DFT results

1. TiCoNiAl (P4mm): SCAN density of states within about 0.2 eV of the Fermi level 0.893 states/eV per atom, mean Fermi velocity 2.749 10⁵ m/s
2. ZrTaC2 (R-3m): DFT (r2SCAN) density of states within about 0.2 eV of the Fermi level 0.272 states/eV per atom, mean Fermi velocity 7.651 10⁵ m/s